Computed values

According to HSE06 hybrid DFT, a film of cubic InAs(110) on tetragonal InGaAs$_{2}$(100) [zincblende (110)], lattice match 3 (remark: this method missed its lab check) has a VBO (InAs relative to InGaAs$_{2}$) of -0.04 eV and a CBO (InAs relative to InGaAs$_{2}$) of -0.34 eV.
At the r2SCAN meta-GGA level, crystalline ZrAlN2 on amorphous Al2O3 (remark: a learned potential made the glass) shows a Φ$_{m}$ of the separated electrode of 2.861 eV and a work of separation W$_{sep}$ without relaxation of 2.367 J/m2.
According to r2SCAN meta-GGA, Hf in place of Ni at the interface of NiSi(100) on Si(111) (0.65×10¹⁴ per cm²) (remark: another sort of site lies lower; an idealized interface; this method failed its lab check) has an electron barrier change due to interface doping, Φ$_{Bn}$(doped) − Φ$_{Bn}$(clean) of 0.03 eV.
At the r2SCAN+rVV10 level, monoclinic Ni$_{3}$Sn$_{4}$(001)/cubic LaN(100) shows a shortest distance across the interface of 1.85 angstrom and an interface dipole potential step ΔV of 1.98 eV.
According to HSE06 with r2SCAN's spin-orbit shift, a MoSTe/WSeTe van der Waals heterostructure has a calculated bandgap of WSeTe of 1.493 eV and a calculated bandgap of MoSTe of 1.490 eV.
At the r2SCAN with HSE06 band edges level, a Ni$_{2}$Si contact to GaP(110) (remark: this method failed a lab check: a barrier's change between two contacts on one III–V crystal; this method failed a lab check: a barrier's change between two nitrides or other such compounds on Si or Ge) shows an n-type barrier height of 1.17 eV and a p-type barrier height of 1.06 eV.
At the r2SCAN+rVV10 level, hexagonal Si$_{3}$N$_{4}$(10$\bar{1}$0)/mullite-type Bi$_{2}$Al$_{4}$O$_{9}$(010) shows a work of separation (WoS) of 2.54 J/m2, a shortest distance across the interface of 1.61 angstrom and an interface dipole potential step ΔV of 2.04 eV.
According to r2SCAN+rVV10 with HSE06 band edges, monolayer PdSe2 on Cd(0001) (remark: this method failed a lab check: a barrier's change between two contacts, against spectra) has an n-type barrier height of 0.593 eV and a p-type barrier height of 1.652 eV.
According to r2SCAN with HSE06 band edges, an Al contact to c-BN(001) (remark: this method failed its lab check) has an n-type barrier height of 2.60 eV and a p-type barrier height of 3.18 eV.
At the r2SCAN with HSE06 band edges level, a Ru$_{2}$Si contact to N-terminated diamond(100) (remark: this method failed its lab check) shows an n-type barrier height of 2.79 eV and a p-type barrier height of 2.50 eV.
At the r2SCAN meta-GGA level, amorphous SiO$_{2}$/predominantly crystalline HfO$_{2}$ with an oxide layer of 50% aluminum and 50% magnesium (remark: a learned potential made the glass) shows a ΔV$_{th}$ of -0.264 V, a thickness increase of 1.737 angstrom and a (E − E$_{crystalline}$ oxide) per cation of 0.281 eV.
According to r2SCAN+rVV10 with HSE06 band edges, a film of cubic ScF$_{3}$(110) on zinc-blende BeTe(110) has a VBO (ScF$_{3}$ relative to BeTe) of -6.55 eV and a CBO (ScF$_{3}$ relative to BeTe) of -0.14 eV.
At the r2SCAN+rVV10 with HSE06 band edges level, a film of cubic CdSe(110) on orthorhombic PtO$_{2}$(010) shows a VBO (CdSe relative to PtO$_{2}$) of 0.32 eV and a CBO (CdSe relative to PtO$_{2}$) of -0.41 eV.
At the r2SCAN+rVV10 level, R-3m SrNiF6(11-20) on I4/mmm Ba3In2O6(001) shows a work of separation (WoS) of 0.77 J/m2, a shortest distance across the interface of 2.68 angstrom and an interface dipole potential step ΔV of 3.10 eV.
At the r2SCAN meta-GGA level, a Ru$_{2}$Si contact to F-terminated diamond(100) shows a specific interfacial energy of -2.00 J/m2.
According to r2SCAN+rVV10 with HSE06 band edges, a film of cubic GaSb(110) on sulvanite-type Cu$_{3}$TaTe$_{4}$(110) has a VBO (GaSb relative to Cu$_{3}$TaTe$_{4}$) of 0.48 eV and a CBO (GaSb relative to Cu$_{3}$TaTe$_{4}$) of -0.54 eV.
According to r2SCAN with HSE06 band edges, Y5Si3 on α-Ga2O3(0001) (remark: this method failed its lab check) has an n-type barrier height of -0.24 eV and a p-type barrier height of 4.86 eV.
According to dielectric-dependent PBE0, a GaN channel with an a-Mg$_{0.6}$La$_{0.4}$O$_{1.2}$ dielectric (remark: a learned potential made the glass) has a calculated band-gap energy of the gate insulator of 5.392 eV.
According to r2SCAN+rVV10, Os(0001) on Mo-ended MoC(0001) (tungsten carbide structure) has an interfacial cleavage energy of 5.83 J/m2, an effective work of adhesion min(W$_{sep}$, 2γ_metal) of 5.83 J/m2, a wetting angle of 53 ° and an interface spacing of 2.27 angstrom.
According to r2SCAN+rVV10 with HSE06 band edges, NaTl-type LiGa(110) on cubic ScPtSb(110) (remark: this method failed a lab check: a barrier's change between two metals on one substrate) has an n-type barrier height of 0.45 eV and a p-type barrier height of 0.32 eV.
According to r2SCAN+rVV10, cubic PdCu$_{3}$(100)/orthorhombic FeP$_{2}$(101) has a shortest distance across the interface of 2.25 angstrom and an interface dipole potential step ΔV of -0.25 eV.
According to r2SCAN+rVV10, hexagonal Li$_{3}$P(0001)/fluorite CaF$_{2}$(111) has a work of separation (WoS) of 0.57 J/m2, a shortest distance across the interface of 1.90 angstrom and an interface dipole potential step ΔV of 0.02 eV.
At the r2SCAN+rVV10 level, tetragonal MoSi$_{2}$(110)/cubic HfB$_{12}$(111) shows a work of separation (WoS) of 3.97 J/m2, a shortest distance across the interface of 2.16 angstrom and a contact potential difference V$_{CPD}$ of -1.17 eV.
According to r2SCAN meta-GGA, crystalline Hf3WC4 on amorphous HfO2 with 2 O/nm² between them (remark: a learned potential made the glass) has a Φ$_{m}$ of the separated electrode of 5.304 eV and a work of separation W$_{sep}$ without relaxation of 3.780 J/m2.
According to r2SCAN+rVV10, Cmcm ScGe(001) on Fm-3m RbI(100) has a shortest distance across the interface of 3.07 angstrom and an interface dipole potential step ΔV of 1.46 eV.
At the r2SCAN+rVV10 level, Pm-3m YMg(111) on P63/mmc MoTe2(0001) shows a shortest distance across the interface of 3.01 angstrom and an interface dipole potential step ΔV of -1.47 eV.
According to r2SCAN+rVV10, hexagonal Hf(0001)/monoclinic Sr$_{2}$B$_{2}$O$_{5}$(001) (remark: this method failed a lab check: work of separation) has a work of separation (WoS) of 1.45 J/m2.
At the r2SCAN meta-GGA level, an YNi contact to AlN(0001) shows a specific interfacial energy of 1.38 J/m2.
At the r2SCAN with hybrid band edges level, a GaN channel with an a-Sr$_{0.6}$Ca$_{0.4}$O dielectric (remark: a learned potential made the glass) shows a VBO (GaN relative to Sr0.6Ca0.4O) of 0.027 eV.
At the r2SCAN+rVV10 with HSE06 band edges level, orthorhombic NbB(010) on hexagonal CdS(10$\bar{1}$0) (remark: this method failed a lab check: a barrier's change between two metals on one substrate) shows an n-type barrier height of -0.19 eV and a p-type barrier height of 2.38 eV.
At the r2SCAN+rVV10 level, P63/mmc Cr2AlC(0001) on Pna21 LiB3O5(100) (remark: this method failed a lab check: work of separation) shows a work of separation (WoS) of 1.33 J/m2.
At the r2SCAN+rVV10 level, ferroelectric orthorhombic HfO$_{2}$(210)/monolayer WSe$_{2}$ (remark: an idealized interface; this method failed its lab check) shows a frozen-ion A/C of the interface of 8.9 m²/F and an excess equivalent oxide thickness Δt$_{eq}$ at fixed ionic positions of 3.1 angstrom.